First-principles data

W diffusion along the Σ9 (221)[1-10] symmetric tilt grain boundary in bcc Mo by GGA-PBEsol (remark: the same calculation in r2SCAN missed its lab check) → segregation energy from the energetically most favorable site in bulk molybdenum (negative if exothermic) 0.00 eV
Cl diffusion along the coincident-site Mo(110)/TaN(0001) heterointerface (Ta-terminated, WC-type TaN), periodic interface cell with 15:14 surface cells, 0.4° between the lattices, TaN strain 1.4% × -0.7% by GGA-PBEsol (remark: the same calculation in r2SCAN missed its lab check; an idealized interface) → segregation energy from the energetically most favorable site in bulk molybdenum (negative if exothermic) -0.40 eV